Na2PdO2 (R-3m) / DFT (r2SCAN) / E_f: -0.8 eV per atom
CsRb2Au3As2 (R-3m) / SCAN / E_f: -0.7 eV per atom
Cr2MoIr6Zn3 (Cmmm) / optB86b-vdW (remark: doubtful: it includes the strain energy of another functional's geometry) / E_f: -0.2 eV per atom
YLu3S8 (P1) / vdW-DF-C09 (remark: doubtful: it includes the strain energy of another functional's geometry) / E_f: -2.1 eV per atom
Nb3Se2 (I4/mmm) / r2SCAN+rVV10 / E_f: -0.7 eV per atom
CSi9 (I-4) / DFT (LDA) / E_f: 0.1 eV per atom
Ca2MnO3 (Immm) / BEEF-vdW / E_f: -2.5 eV per atom
W5Pt (Cmmm) / DFT (r2SCAN) / E_f: 0.1 eV per atom
NaLi5Cl3Br3 (P1) / WC (remark: doubtful: it includes the strain energy of another functional's geometry) / E_f: -1.8 eV per atom
PdAu2Ga (Fmmm) / DFT (PBEsol) / E_f: -0.3 eV per atom
SrLaAu2Ga2 (P-3m1) / BLYP / E_f: -0.8 eV per atom
PdSi (P4/nmm) / DFT (r2SCAN) / E_f: -0.5 eV per atom; vs experiment: PdSi (Pnma): formation enthalpy = -54 kJ/mol
Ca2Zn2SiAs (P-6m2) / DFT (r2SCAN) / E_f: -0.6 eV per atom
Cu2TeF6 (R-3) / DFT (LDA) / E_f: -1.6 eV per atom
KDyTe2 (R-3m) / DFT (PBEsol) / E_f: -1.4 eV per atom
LiAg2NbSeS3 (Cm) / vdW-DF3-opt1 / E_f: -0.7 eV per atom